Calculated properties

Calculations on the gas-phase dissociation Nb(O)Me2 → Nb(O)Me + CH3 with CCSD(T)//ωB97X-D3(BJ) (remark: not checked against measurements; some of this molecule's thresholds have a large triples correction) yield a bond strength (BDE, 0 K) of 3.00 eV.
With harmonic transition-state theory on optB88-vdW//rev-vdW-DF2, we obtain for the reaction tmm* + O* → CH2C(CH)CH2* + OH* on Ru(10-11) (tmm: trimethylenemethane) (remark: the same calculation in rev-vdW-DF2 missed its lab check on barriers) a log10 of the forward rate constant in s⁻¹ at 200 °C, per site at unit coverages of -1.7, a log10 of the forward rate constant in s⁻¹ at 300 °C, per site at unit coverages of 0.9, a log10 of the forward rate constant in s⁻¹ at 400 °C, per site at unit coverages of 2.7 and a 300 °C reverse rate constant per site at unit coverages, log10(k/s⁻¹) of 4.9.